First-principles data

[v2-sregTM] magnesium orthovanadate (Cmce), W_Mg defect (site 1 of 2), 1 in 6: net spin moment of the cell = 4.003 μB
[DFT-LDA] PbIn2CaBr6 (R3), neutral V_In defect (site 1 of 2), 30-atom cell: net spin moment of the cell = 0.997 μB, largest spin moment on one atom = 0.365 μB
[r2SCAN meta-GGA] double perovskite Sr2AlTaO6 (Fm-3m), Pt substituting for Ta, 1 in 4: net spin moment of the cell = 0.999 μB, largest spin moment on one atom = 0.355 μB
[mBEEF] chalcopyrite silver thioaluminate, Ti_Ag defect, 1 in 10: net spin moment of the cell = 2.926 μB, largest spin moment on one atom = 1.874 μB
[r2SCAN meta-GGA] monoclinic Cu2SiS3, vanadium-on-silicon substitution, 12.5% V: net spin moment of the cell = 1 μB, largest spin moment on one atom = 1.303 μB
[r2SCAN+rVV10] CaMgSc4O8 (R3m), Ag substituting for Ca, 1 in 4: net spin moment of the cell = 1 μB, largest spin moment on one atom = 0.453 μB
[DFT (PBEsol)] AgBSe2, Ge_B defect in a sheet, 1 in 8 (remark: doubtful): net spin moment of the cell = 0.500 μB, largest spin moment on one atom = 0.064 μB
[r2SCAN+rVV10] wolframite-type scandium orthotantalate, In_Ta defect, 1 in 8: net spin moment of the cell = 2 μB, largest spin moment on one atom = 0.743 μB
[r2SCAN+D3(BJ)] Ta2VO6 (P42/mnm), Lu substituting for Ta, 1 in 8 (remark: not the ground state): net spin moment of the cell = 10 μB, largest spin moment on one atom = 1.995 μB
[BEEF-vdW] Na2CsH2F (Immm), neutral V_F defect, 30-atom cell: net spin moment of the cell = 1 μB, largest spin moment on one atom = 0.025 μB
[HSE06 hybrid DFT] NbCaO3 (R3c), Fe_Ca defect, 1 in 6 (remark: doubtful): net spin moment of the cell = 2.852 μB
[HSE06 hybrid DFT] Cd5HgS2Te4 (P3m1), As substituting for Te (site 4 of 4), 1 in 12 (remark: doubtful: a missing or small moment may come from starting with too little spin, or none): net spin moment of the cell = 0.000 μB, largest spin moment on one atom = 0.000 μB